Computed values

[r²SCAN+rVV10] Co_6 adsorbed on a 2D h-BN monolayer, most stable three-dimensional or standing geometry: minimum intra-cluster Co-Co bond length = 2.26 Å, shortest adsorbate–N(surface) distance = 2.07 Å, cluster net charge from Bader analysis = 0.40 e, m_s of the cluster (Hirshfeld, net) = 12.3 μ_B, cluster–support adhesion energy, E_adh (gas-phase cluster fixed in the adsorbed geometry as reference, positive for binding) = 1.26 eV
[scalar-relativistic CCSD(T)] an isolated pair of neutral F and Te atoms, lowest electronic state found, head-on collision, by centre-of-mass energy (remark: not checked against measurements): minimum internuclear distance at a collision energy of 1000 eV = 0.4875 Å, minimum internuclear distance at a collision energy of 3000 eV = 0.3196 Å